Calculated properties

Si hopping along Si¹⁺-Si³⁺-O at a Si(110)/SiO2 interface, model C (entry 51: Si-Si 2.40 Å, Si-O-Si 141°) at -5.0% strain by PET-MAD (a learned potential) => defect formation energy relative to the atom in c-Si 3.83 eV, migration barrier 1.33 eV